{"formula": "2×1-reconstructed Si(100) with both atoms of each dimer terminated by one Cl apiece", "case": "methoxo(methyl)bis(methylcyclopentadienyl)hafnium adsorbed, surface cell area 1.18 nm²", "xc": "r2SCAN+rVV10", "closest approach of the molecule's H to any surface Cl atom [Å]": 2.78}